First-principles data

## trigonal BaSi2 [P-3m1], -0.75% biaxial strain in the (0001) plane
DFT-PBEsol results
electrical resistivity at 300 K: 26 micro-ohm cm